Q: What does vdW-DF-cx give for Co7Sn in Fm-3m (on the lattice of Rh7Sn)?
A: The magnetization M is 1.37 μB per atom.

Task: estimate the WC result for Mn₃Si (trimanganese silicide) in Pm3̄n.
Answer: magnetization M 0.51 μB per atom